Computed values

crystal & space group & system & theory & remark & result \\
\hline
SrCa$_2$Ga$_2$ & P4/mbm & K incorporated on the Sr sublattice, 1 in 6 & r2SCAN+SOC & doubtful & density of states N(E) averaged over approximately E$_F$ ± 0.4 eV 0.655 states/eV per atom \\
Ce2GeBr2 & P-3m1 & - & rev-vdW-DF2 & - & a-axis length 4.232 angstrom; c 9.923 angstrom; crystal density 5.532 g/cm3; mean distance to the closest neighbouring atom 2.987 angstrom; average distance d$_{avg}$ from Br to the 3 nearest atoms 3.027 angstrom \\
D022 NbAl$_3$ & - & Cu incorporated on the Al sublattice (site 2 of 2), 1 in 27 & r2SCAN+rVV10 & - & density of states N(E) averaged over approximately E$_F$ ± 0.4 eV 0.244 states/eV per atom \\
Mg$_3$Y$_3$PtGa$_2$ & P31m & neutral Y-on-Mg antisite, 27-atom cell & HISS & - & density of states N(E) averaged over approximately E$_F$ ± 0.4 eV 0.467 states/eV per atom \\
VMo3Ga2C2 & P3m1 & - & HSE06 hybrid DFT & - & density of states N(E) averaged over approximately E$_F$ ± 0.4 eV 0.455 states/eV per atom \\
MnFe$_4$Pd$_2$Ni & P4/mmm & - & DFT (PBEsol) & - & density of states N(E) averaged over approximately E$_F$ ± 0.4 eV 1.024 states/eV per atom; spin polarization ratio near the Fermi energy -20.61 %; largest local magnetic moment (spin contribution) 2.941 Bohr magnetons \\
Sc$_5$As$_4$Se & Immm & neutral O interstitial, 30-atom cell & DFT (PBEsol) & - & density of states N(E) averaged over approximately E$_F$ ± 0.4 eV 0.169 states/eV per atom \\
InAl$_3$B$_2$As$_6$ & P1 & Ga incorporated on the Al sublattice (site 2 of 3), 1 in 6 & vdW-DF3-opt1 & doubtful: it includes the strain energy of another functional's geometry & substitutional energy 0.39 eV \\
SrN & C2/m & (110) surface, 9.0 Å film & optB88-vdW & - & work function φ 1.18 eV \\
Pb$_7$Se$_6$Te(001) surface & C2/m & 9.6 Å film & HSE06 hybrid DFT & - & calculated VBM–CBM gap 1.45 eV \\
Pd$_2$Te$_2$SeS & P3m1 & two-dimensional structure, 1 layer & r2SCAN meta-GGA & - & density of states N(E) averaged over approximately E$_F$ ± 0.2 eV 0.355 states/eV per atom \\
Al2S3 & Cmc21 & - & HSE06+D3(BJ) & - & hole conductivity effective mass (directional harmonic mean) 0.853 m_e; Hill-averaged shear modulus G$_H$ 29.41 GPa; VRH-averaged elastic modulus E 74.34 GPa; polycrystalline Poisson's ratio ν (Hill average) 0.264 \\
Ca$_2$AgInSe$_4$ & I$\bar{4}$2m & - & PET-MAD-S 1.6 (machine-learned potential) & - & E$_f$ -1.24 eV/atom \\
Ti$_5$Ta & P$\bar{6}$2m & vanadium incorporated on the Ta sublattice, 1 in 6 & mBEEF & doubtful: it includes the strain energy of another functional's geometry & substitutional energy 0.12 eV \\
ordered Hf$_{0.5}$Zr$_{1.5}$N & Cmmm & neutral N-site vacancy (site 3 of 3), 24-atom cell, from the pure elements & SevenNet-l3i5 (machine-learned potential) & - & defect formation energy 3.55 eV \\
SrMg2CrN4 & Pmn21 & (110) surface, 8.8 Å film & MS-PBEl & doubtful: it includes the strain energy of another functional's geometry & surface formation energy 0.94 J/m^2 \\
Fe3RuAl12 & Amm2 & - & SevenNet-0 (machine-learned potential) & - & cell volume per atom 16.2 A^3/atom \\
HfNi$_4$Au & F$\bar{4}$3m & Pd incorporated on the Ni sublattice, 1 in 16 & HSE06 hybrid DFT & - & density of states N(E) averaged over approximately E$_F$ ± 0.4 eV 0.432 states/eV per atom \\
Ta$_3$Ti$_2$C$_5$ & R$\bar{3}$m & Nb incorporated on the Ti sublattice, 25% Nb & r2SCAN meta-GGA & - & density of states N(E) averaged over approximately E$_F$ ± 0.4 eV 0.289 states/eV per atom \\
BeCdHgS$_3$ & P3m1 & - & HSE06 hybrid DFT & - & calculated max. energy gap near E$_F$ 1.836 eV; calculated gap between the highest occupied and lowest unoccupied levels 1.836 eV \\
Zr$_2$TaWC$_4$ & P2/m & Nb incorporated on the Ta sublattice, 1 in 4 & HISS & - & density of states N(E) averaged over approximately E$_F$ ± 0.4 eV 0.236 states/eV per atom \\
Ca2Ga2O5 & Ima2 & Pb substituting for Ga (6-fold site), 1 in 8 & r2SCAN meta-GGA & - & calculated max. energy gap near E$_F$ 1.571 eV; calculated gap between the highest occupied and lowest unoccupied levels 0.000 eV \\
FeNbGe$_2$ & P4/nmm & - & DFT (PBEsol) & - & frequency of the lowest Γ-point optical mode (negative values denote imaginary frequencies) 109.7 cm-1 \\
BeH$_2$(110) surface & I$\bar{4}$2d & 5.6 Å film & r2SCAN meta-GGA & - & surface formation energy 0.96 J/m^2 \\